[RPBE] interfacial diffusion of Mg along the Ti-terminated Cu(111)–TiN(111) coincidence boundary, matched at 4:3 surface cells, rotated by 30°, TiN strained by -2.4% and -2.4% (remark: the same calculation in r2SCAN missed its lab check; an idealized interface): energy difference between substitutional Mg and the most stable state of Mg there = 0.00 eV, excess energy of the Mg_Cu–V_Cu defect complex over the most favorable Mg state there = 0.70 eV
[RPBE] Mg lattice diffusion in bcc Mo (remark: the same calculation in r2SCAN missed its lab check): energy difference between substitutional Mg and the most stable state of Mg there = 0.00 eV, excess energy of the Mg_Mo–V_Mo defect complex over the most favorable Mg state there = 2.62 eV